| formula | system | theory | ΔE_mix vs. isostructural 2D In2TeSe and 2D In2TeS [meV per atom] |
|---|---|---|---|
| In6Te3Se2S | freestanding sheet | DFT (r2SCAN) | 2.035 |